DFT results

gas-phase abstraction WH2Cp2 + Cl → WHCp2 + HCl; PBE0-D3(BJ)//ωB97X-D3(BJ) (remark: the same calculation in ωB97M-V missed its lab check on transition metals' reaction enthalpies; strong spin-orbit coupling is left out); reaction enthalpy at 298 K: -126.7 kJ/mol
gas-phase reaction Ba(OEt)2 → BaH(OEt) + MeCHO; ωB97M-V//PBE0-D3(BJ) (remark: not checked against measurements); reaction enthalpy at 298 K: 225.3 kJ/mol; Gibbs energy of reaction at 298 K and 1 bar: 175 kJ/mol; Gibbs energy of reaction at 500 K and 1 bar: 138 kJ/mol; Gibbs energy of reaction at 700 K and 1 bar: 101 kJ/mol
gas-phase reaction CH3N(CH3)CH2CHNCH3 → CH3N(CH3)CH2CHN + CH3; CCSD(T)//PBE0-D3(BJ) (remark: not checked against measurements); reaction enthalpy at 298 K: 307.2 kJ/mol
gas-phase reaction between RuCl₄ and SiCl₃ yielding RuCl₃ and SiCl₄ by abstraction; PBE0-D3(BJ)//ωB97X-D3(BJ) (remark: the same calculation in ωB97M-V missed its lab check on transition metals' reaction enthalpies; a ground state's spin is unsure); reaction enthalpy at 298 K: -208.1 kJ/mol
metathesis reaction WBr₅ + BH₃ → WHBr₄ + BH₂Br in the gas phase; CCSD(T)//ωB97X-D3(BJ) (remark: not checked against measurements; strong spin-orbit coupling is left out); reaction enthalpy at 298 K: -10.2 kJ/mol
gas-phase reaction Ni(acac)2 → Ni(CH3C(O)CHCO)(acac) + CH3, acac: acetylacetonate; ωB97M(2)//PBE0-D3(BJ) (remark: not checked against measurements; a ground state's spin is unsure); reaction enthalpy at 298 K: 336.7 kJ/mol
gas-phase reaction cyclo[CH2CH2CH2CH2CHCH] → cyclo[CCHCH2CH2CH2CH] + H2; optB88-vdW//PBE0-D3(BJ) (remark: not checked against measurements); reaction enthalpy at 298 K: 263.7 kJ/mol
gas-phase reaction Ta(NtBu)(OiPr)3 → Ta(NtBu)(OH)(OiPr)2 + propene; r2SCAN-D4//PBE0-D3(BJ) (remark: not checked against measurements); reaction enthalpy at 298 K: 76.8 kJ/mol
the gas-phase reaction Hf(OMe)3(OiPr) → HfH(OMe)3 + Me2CO; ωB97M-V//PBE0-D3(BJ) (remark: not checked against measurements); reaction enthalpy at 298 K: 206.4 kJ/mol; Gibbs energy of reaction at 298 K and 1 bar: 157 kJ/mol; Gibbs energy of reaction at 500 K and 1 bar: 120 kJ/mol; Gibbs energy of reaction at 700 K and 1 bar: 82 kJ/mol
gas-phase reaction RuOF → RuO + F; r2SCAN+rVV10//PBE0-D3(BJ) (remark: not checked against measurements; a ground state's spin is unsure; spin-orbit coupling is treated only roughly); reaction enthalpy at 298 K: 443.1 kJ/mol
gas-phase reaction MoOBr → MoBr + O; r2SCAN+rVV10//PBE0-D3(BJ) (remark: not checked against measurements); reaction enthalpy at 298 K: 611.2 kJ/mol
gas-phase reaction AsCl3 + H2O → AsCl2(OH) + HCl; CCSD(T)//PBE0-D3(BJ) (remark: not checked against measurements); reaction enthalpy at 298 K: 13.7 kJ/mol